Simulation summary

We ran HSE06 on r2SCAN geometries on a Ga atom (bonded to 4 O; 3.45 Å from the defect) at an O vacancy (charge 0; the missing O was bonded to 1 In, 1 Ga and 1 Zn; nearest metals Ga at 1.8 Å, In at 2.1 Å, Zn at 2.4 Å, Ga at 2.8 Å and Ga at 3.2 Å) in amorphous InGaZnO4 (a-InGaZnO4) (remark: such values missed their lab check; a learned potential made the glass; it may ionize in a larger cell) and found that its ⁷¹Ga quadrupolar coupling constant C_Q is 18.3 MHz.

When a Ga atom (bonded to 4 O; 3.67 Å from the defect) at an O vacancy (charge 0; the missing O was bonded to 2 Ga and 1 Zn; nearest metals Ga at 1.6 Å, Ga at 1.7 Å, Zn at 1.8 Å, Ga at 3.7 Å and Zn at 3.9 Å) in amorphous In-Ga-Zn-O (In:Ga:Zn = 1:3:2) is calculated with r²SCAN (remark: such values missed their lab check; a learned potential made the glass), the ⁷¹Ga quadrupolar coupling constant C_Q is -18.6 MHz and the asymmetry parameter of the nuclear quadrupole interaction is 0.56.